First-principles data

hexagonal H₄CoNBr₃ in P6₃ | r2SCAN-L | maximum local spin moment: 2.512 Bohr magnetons
cubic Sm₃S₄ in I-43d | GGA-PBEsol | maximum local spin moment: 5.356 Bohr magnetons